Crystal, Space group, Method, Remark, Result
HfSn2S4Se2, Cm, r2SCAN+D3(BJ), -, hole mass (harmonic mean over directions) 0.481 m_e; highest zone-centre vibration of the computed cell 329.1 cm⁻¹; energy of mixing from Sn3S4Se2 and Hf3S4Se2 in the Cm structure 45.54 meV/atom
BaTeWO₆, P3, GGA-PBEsol, doubtful, hole mass (harmonic mean over directions) 3.102 m_e
CdPb3S2Se2, Pmm2, HISS, doubtful, hole mass (harmonic mean over directions) 0.126 m_e
Sn₂Si₃Ge₃, Cm, SCAN, -, hole mass (harmonic mean over directions) 0.089 m_e
Ba₂V₂O₇ (barium pyrovanadate), C2/m, GGA-PBEsol, -, hole mass (harmonic mean over directions) 2.725 m_e
Ga₃InSe₄I₄, P1, HSE06+D3(BJ), -, hole mass (harmonic mean over directions) 0.542 m_e; shear modulus (Hill average) 10.32 GPa; Young's modulus (Hill average) 26.06 GPa; highest zone-centre vibration of the computed cell 282.1 cm⁻¹; energy of mixing from GaSeI and InSeI in the C2/m structure 4.271 meV/atom; Poisson's ratio (Hill average) 0.263
Al₃In₄P₆As, Cm, LDA, -, hole mass (harmonic mean over directions) 0.212 m_e
SnCa₄N₄, P1̄, r²SCAN, doubtful, hole mass (harmonic mean over directions) 3.157 m_e
Ge₂S₃Se, Cm, HSE06+D3(BJ), -, hole mass (harmonic mean over directions) 1.438 m_e
Cd₆SeTe₅, P4̄m2, WC, -, hole mass (harmonic mean over directions) 0.145 m_e
SnIn₂Te₅, P1, LDA, doubtful: the gap is so narrow that the bands may be inverted, hole mass (harmonic mean over directions) 0.247 m_e
Cd₂Ge₂P₃As, C2, GGA-PBEsol, -, hole mass (harmonic mean over directions) 0.104 m_e; shear modulus (Hill average) 34.88 GPa; Young's modulus (Hill average) 89.77 GPa; Poisson's ratio (Hill average) 0.287; longitudinal speed of sound in a polycrystal 4.879 km/s; transverse speed of sound in a polycrystal 2.668 km/s
ScLu₃C₂Cl₄, Pm, r2SCAN+D3(BJ), doubtful, hole mass (harmonic mean over directions) 0.979 m_e
BaCa2S3, Immm, GGA-PBEsol, -, hole mass (harmonic mean over directions) 0.691 m_e
NbTa₂K₃O₉, Cmmm, GGA-PBEsol, doubtful, hole mass (harmonic mean over directions) 1.455 m_e
PbCd4Te4Se, Imm2, r²SCAN, -, hole mass (harmonic mean over directions) 2.719 m_e; highest zone-centre vibration of the computed cell 168.9 cm⁻¹
Hf₂PbCaO₆, Imm2, GGA-PBEsol, -, hole mass (harmonic mean over directions) 1.728 m_e
HgCdMg₂Te₄, Pm, SOGGA, -, hole mass (harmonic mean over directions) 0.261 m_e; energy of mixing from MgCdTe2 and MgHgTe2 in the Amm2 structure 0.001 meV/atom
Sc₃RhS₆, R3̄, WC, -, hole mass (harmonic mean over directions) 0.375 m_e
ZnSr₃O₄, Cmmm, GGA-PBEsol, doubtful, hole mass (harmonic mean over directions) 0.829 m_e
Sr₄AsBiO, I4mm, r2SCAN+D3(BJ), doubtful, hole mass (harmonic mean over directions) 0.328 m_e
Na₂SiP₂, Ibam, LDA, -, hole mass (harmonic mean over directions) 1.138 m_e
Ag2LuGaSe2Te2, C2, GGA-PBEsol, -, hole mass (harmonic mean over directions) 0.588 m_e
Tl₂ThF₆, P6̄2m, r²SCAN, doubtful, hole mass (harmonic mean over directions) 1.557 m_e